DFT results

HSE06 hybrid DFT gives a V_{O} center in theta-Al₂O₃ (C2/m, #12) (charge +1, spin 1/2, on the O site with 3 Al at a mean 1.83 Å, about Cs symmetry, nucleus: Al with 3 O at 1.74 to 1.77 Å, with the most spin) (remark: this charge is never the stable one; the isotropic part lacks core polarization) a principal ²⁷Al hyperfine coupling of smallest magnitude of 420 MHz, an aluminum-27 A-tensor principal value ranked second by magnitude of 420 MHz and a principal ²⁷Al hyperfine coupling of largest magnitude of 504 MHz.

HSE06 hybrid DFT gives the V_{Al}–B_{Al} pair in w-AlN (charge 0, spin 3/2, about C1 symmetry, nucleus: Al with 4 N at 1.86 to 1.93 Å, 3.57 Å from the atom with the most spin) (remark: the isotropic part lacks core polarization) a principal ²⁷Al hyperfine coupling of smallest magnitude of -8.02 MHz, an aluminum-27 A-tensor principal value ranked second by magnitude of -9.06 MHz and a principal ²⁷Al hyperfine coupling of largest magnitude of -9.23 MHz.